Calculated properties

When a (001) slab of RuNiGeSi (P21, monoclinic) (14.1 Å thick) is calculated with PBE (remark: doubtful: it includes the strain energy of another functional's geometry), the surface energy is 1.51 J/m². We ran PBE on a (001) slab of ordered Rb0.5Li0.5F (C2/c, monoclinic) (11.6 Å thick) (remark: doubtful: it includes the strain energy of another functional's geometry) and found that its surface energy is 0.35 J/m². When a (110) slab of bcc Ta (16.3 Å thick) is calculated with PBE, the surface energy is 2.57 J/m². Experiment gives Ta (bcc, Im-3m) a mean surface energy of 2.8 J/m². When the (001) surface of rock-salt InP (Fm-3m) (16.4 Å film) is calculated with PET-OMat-S (machine-learned potential), the surface energy is 0.30 J/m². As measured, InP (F-43m) has a surface energy of 0.86 J/m² ((110) face, fracture surface energy). When the (11-20) surface of Ga5PAs4 (R3m) (6.0 Å film) is calculated with WC (remark: doubtful: it includes the strain energy of another functional's geometry), the surface energy is 0.76 J/m². We ran LDA on a (11-20) slab of ordered Hf0.5Zr0.5 (P-6m2, hexagonal) (16.1 Å thick) (remark: doubtful: it includes the strain energy of another functional's geometry) and found that its surface energy is 2.14 J/m². We ran PBE on the (110) surface of LiAg2Cd (Fm-3m) (11.7 Å film) and found that its surface energy is 0.66 J/m². When a (110) slab of gamma-LiBO2 (8.9 Å thick) is calculated with PBE, the surface energy is 0.72 J/m². When a (11-20) slab of NiFe (P-6m2, hexagonal) (5.0 Å thick) is calculated with MACE-MPA-0 (machine-learned potential), the surface energy is 2.39 J/m². We ran r2SCAN on a (110) slab of AlN (F-43m, cubic) (9.2 Å thick) (remark: doubtful: it includes the strain energy of another functional's geometry) and found that its surface energy is 2.56 J/m². When a (010) slab of Ag2CuSn (P21/m, monoclinic) (6.8 Å thick) is calculated with PET-MAD-S 1.6 (machine-learned potential), the surface energy is 0.82 J/m². When a (110) slab of CoCuAl (F-43m, cubic) (9.7 Å thick) is calculated with r2SCAN (remark: doubtful: it includes the strain energy of another functional's geometry), the surface energy is 1.27 J/m².